Task: estimate the r2SCAN on r2SCAN+rVV10 geometries result for a vacuum-separated HfO2 (111) slab containing 6 cation planes and constructed from the non-centrosymmetric orthorhombic structure (space group Pca2_1) (polar axis c, with 1 × (OH⁻ added on the positive face and H⁺ added on the negative face), doped with 1 Ti for Hf per 45 Å² cell, dopants in the middle layers) (remark: not checked against measurements).
Answer: solution energy (taking up rutile TiO2 and giving off monoclinic HfO2) 0.398 eV per Ti